crystal, space group, system, functional, remark, result
bare Cu(110) substrate, -, "ordered monolayer of the phosphonic acid C6H7O3P (R-PO(OH)2 → RPO3H* + ½ H2, R = phenyl), molecules packed at 3.19 per nm², 2 to a cell", rev-vdW-DF2, not checked against measurements; a thicker slab binds a little more weakly, monolayer formation energy per molecule from the uncoated substrate and the vapor (negative values favorable) -2.12 eV; grafting energy per unit area from the vapour onto the ungrafted surface (negative = favourable) -6.8 eV/nm²
"Si–C bond breaking by OH⁻ ions in aqueous solution for Si(OH)₃–C₆H₅, a cluster model of an unexposed or plasma-treated low-k dielectric film", -, "3 additional explicit water molecules, 1 M etchant, associative mechanism", ωB97M-V/C-PCM//B3LYP-D4, "this method missed its lab check; B3LYP-D4 and ωB97M-V disagree, so the saddle may be misplaced", largest free energy barrier at 25 °C measured from the reactants or any preceding minimum 109.8 kJ mol⁻¹; base-10 logarithm of the per-bond Eyring rate in s⁻¹ at 25 °C and an etchant concentration of 1 mol L⁻¹ -6.4
monoclinic zirconia, "P2₁/c, No. 14", "substitutional F on the O site paired with substitutional Mg on the Zr site (FO–MgZr), charge 0, spin 1/2, on the O site with 3 Zr at a mean 2.09 Å, about C1 symmetry, nucleus: O with 1 Mg at 2.18 Å and 2 Zr at 2.20 to 2.25 Å, with the most spin", HSE, this charge is never the stable one, oxygen-17 hyperfine interaction tensor eigenvalue closest to zero 83.9 MHz; intermediate-magnitude principal value of the ¹⁷O hyperfine tensor 84.5 MHz; oxygen-17 hyperfine interaction tensor eigenvalue farthest from zero -299 MHz; core-polarization contribution to the ¹⁷O isotropic hyperfine coupling constant 109 MHz
interstitial H in the near-interface region of a pseudomorphic Al₀.₂₅Ga₀.₇₅As/GaAs(001) heterostructure, -, "depth 7.0 Å in GaAs from interface 2, 1 As + 1 Ga neighbours for q = +1, 1 Ga for q = -1", TASK, one site in one model; a metastable level in HSE06; its depth differs with its charge; the same calculation in HSE06 missed its lab check, "ε(0/-1) − E_VBM, GaAs 0.34 eV"